DFT results

[r2SCAN with a full core hole] amorphous In-Ga oxide (In:Ga = 1:5), O atom (neighbours Ga at 1.87 Å (which has 4 O), Ga at 1.97 Å (4 O), In at 2.27 Å (5 O), In at 2.47 Å (6 O); 1.48 Å from the defect) at an O vacancy (charge +2; the missing O was bonded to 3 Ga; nearest metals Ga at 1.6 Å, Ga at 2.0 Å, Ga at 2.1 Å, In at 2.9 Å and Ga at 3.6 Å) (remark: such values missed their lab check; a learned potential made the glass): shift of the onset of the O K-edge absorption (relative to the same atom without the defect) = 0.35 eV, shift of the centroid of the O K-edge absorption (relative to the same atom without the defect) = -0.35 eV
[r2SCAN with a full core hole] low-density a-InGaZnO4 (ρ = 5.53 g/cm³), O atom (neighbours Ga at 1.88 Å (which has 4 O), Ga at 1.91 Å (4 O), Zn at 2.06 Å (4 O), Zn at 2.40 Å (4 O); 2.29 Å from the defect) at an O vacancy (charge 0; the missing O was bonded to 1 In, 1 Ga and 1 Zn; nearest metals Zn at 2.2 Å, In at 2.2 Å, Ga at 2.6 Å, Zn at 3.2 Å and Zn at 3.3 Å) (remark: such values missed their lab check; a learned potential made the glass; it may ionize in a larger cell): shift of the onset of the O K-edge absorption (relative to the same atom without the defect) = -0.06 eV, shift of the centroid of the O K-edge absorption (relative to the same atom without the defect) = -0.25 eV